Calculations on orthorhombic HoPdAl with r²SCAN yield a Vzz(Pd) of 14.5 ×10²¹ V/m², an EFG asymmetry parameter η at the Pd site of 0.37, a magnitude of e²qQ/h at the Pd site of 231 MHz, a highest Pd NQR frequency of 67.7 MHz, a Vzz(Al) of -1.20 ×10²¹ V/m² and an EFG asymmetry parameter η at the Al site of 0.70. Calculations on monoclinic PtCuGa (No. 12) with r²SCAN yield a Vzz(Cu) of 1.73 ×10²¹ V/m², an EFG asymmetry parameter η at the Cu site of 0.83, a magnitude of e²qQ/h at the Cu site of 9.20 MHz, a highest Cu NQR frequency of 5.10 MHz, a Vzz(Ga) of 6.41 ×10²¹ V/m² and an EFG asymmetry parameter η at the Ga site of 0.23. With r²SCAN, we obtain for orthorhombic Ta3SiC (No. 63) a Vzz(Si) of 0.69 ×10²¹ V/m², an EFG asymmetry parameter η at the Si site of 0.55, a Vzz(C) of -1.18 ×10²¹ V/m² and an EFG asymmetry parameter η at the C site of 0.54. With r²SCAN, we obtain for bixbyite-type Al2O3 a Vzz(O) of -2.50 ×10²¹ V/m², an EFG asymmetry parameter η at the O site of 0.45, a magnitude of e²qQ/h at the O site of 1.55 MHz and a highest O NQR frequency of 0.448 MHz. Calculations on monoclinic LiCeCuS3 (No. 11) with r²SCAN yield a Vzz(Li) of -0.04 ×10²¹ V/m², an EFG asymmetry parameter η at the Li site of 0.43, a magnitude of e²qQ/h at the Li site of 0.038 MHz, a highest Li NQR frequency of 0.020 MHz, a Vzz(Cu) of 0.25 ×10²¹ V/m² and an EFG asymmetry parameter η at the Cu site of 0.83. Calculations on tetragonal CaCoGa5 (No. 123) with r²SCAN yield a Vzz(Ca) of 0.19 ×10²¹ V/m², an EFG asymmetry parameter η at the Ca site of 0.00, a magnitude of e²qQ/h at the Ca site of 0.184 MHz, a highest Ca NQR frequency of 0.039 MHz, a Vzz(Co) of -0.97 ×10²¹ V/m² and an EFG asymmetry parameter η at the Co site of 0.00. Calculations on tetragonal ordered Hg0.5Cd0.5S (No. 122) with r²SCAN+rVV10 yield a Vzz(Cd) of -0.31 ×10²¹ V/m², an EFG asymmetry parameter η at the Cd site of 0.00, a Vzz(S) of -2.54 ×10²¹ V/m², an EFG asymmetry parameter η at the S site of 0.97, a magnitude of e²qQ/h at the S site of 4.27 MHz and a highest S NQR frequency of 2.45 MHz. With r²SCAN+rVV10, we obtain for monoclinic Na2In3GaBr6 (No. 12) a Vzz(Na) of -0.22 ×10²¹ V/m², an EFG asymmetry parameter η at the Na site of 0.54, a magnitude of e²qQ/h at the Na site of 0.560 MHz, a highest Na NQR frequency of 0.293 MHz, a Vzz(Ga) of 1.74 ×10²¹ V/m² and an EFG asymmetry parameter η at the Ga site of 0.04. With r²SCAN, we obtain for hexagonal Zr3NiIrPtAl3 (No. 174) a Vzz(Zr) of 5.62 ×10²¹ V/m², an EFG asymmetry parameter η at the Zr site of 0.01, a magnitude of e²qQ/h at the Zr site of 23.9 MHz, a highest Zr NQR frequency of 7.17 MHz, a Vzz(Ni) of 3.46 ×10²¹ V/m² and an EFG asymmetry parameter η at the Ni site of 0.00. With r²SCAN+rVV10, we obtain for LaSnSb (Cmcm) a Vzz(Sb) of 36.4 ×10²¹ V/m², an EFG asymmetry parameter η at the Sb site of 0.85, a magnitude of e²qQ/h at the Sb site of 478 MHz and a highest Sb NQR frequency of 130 MHz. Calculations on Hf5NbZn4 (P4/mmm) with r²SCAN yield a Vzz(Nb) of 7.99 ×10²¹ V/m², an EFG asymmetry parameter η at the Nb site of 0.00, a magnitude of e²qQ/h at the Nb site of 61.8 MHz and a highest Nb NQR frequency of 10.3 MHz. Calculations on hexagonal LaAl3Si2 (No. 191) with r²SCAN yield a Vzz(La) of 6.82 ×10²¹ V/m², an EFG asymmetry parameter η at the La site of 0.00, a magnitude of e²qQ/h at the La site of 34.0 MHz, a highest La NQR frequency of 7.28 MHz, a Vzz(Al) of 0.15 ×10²¹ V/m² and an EFG asymmetry parameter η at the Al site of 0.61.